Calculated properties

* conversion of Ir(acac)* and H* into Ir* and Hacac* on an Ir(100) slab, Hacac: acetylacetone (enol), acac: acetylacetonate: harmonic transition-state theory on rev-vdW-DF2 (remark: this method missed its lab check on barriers; the saddle is only one stage's, and another may be higher; DFT didn't follow the whole path) log10 of the forward reaction rate per site in s⁻¹ at unit coverages and 200 °C -3.4, log10 of the forward reaction rate per site in s⁻¹ at unit coverages and 300 °C -0.4, log10 of the forward reaction rate per site in s⁻¹ at unit coverages and 400 °C 1.7, log10 of the backward rate constant in site⁻¹ s⁻¹ at 300 °C and unit coverages 3.0
* reaction RhCl(CO)2* + O* → RhCl(CO)* + CO2* on the Rh(100) surface: harmonic transition-state theory on optB88-vdW//rev-vdW-DF2 (remark: the same calculation in rev-vdW-DF2 missed its lab check on barriers; the saddle is only one stage's, and another may be higher; a lower path, on which other bonds change too, may exist; DFT didn't follow the whole path) log10 of the forward reaction rate per site in s⁻¹ at unit coverages and 200 °C -0.9, log10 of the forward reaction rate per site in s⁻¹ at unit coverages and 300 °C 1.5, log10 of the forward reaction rate per site in s⁻¹ at unit coverages and 400 °C 3.2, log10 of the backward rate constant in site⁻¹ s⁻¹ at 300 °C and unit coverages 6.1
* reaction MoHCp(CO)3* → MoCp(CO)3* + H* on Mo(110) precovered with 9.1 NH per nm², in-plane cell area 1.75 nm²: harmonic transition-state theory on r2SCAN+rVV10//rev-vdW-DF2 (remark: the same calculation in rev-vdW-DF2 missed its lab check on clean surfaces' barriers; an adsorbed state may be short-lived; it may split as it lands; the layer has a lower arrangement that the search missed; no saddle was found on the path; may be too fast, as any rise to the separated fragments isn't counted) log10 of the rate constant of the forward reaction in s⁻¹ at 200 °C 11.2, log10 of the rate constant of the forward reaction in s⁻¹ at 300 °C 11.6, log10 of the rate constant of the forward reaction in s⁻¹ at 400 °C 12.0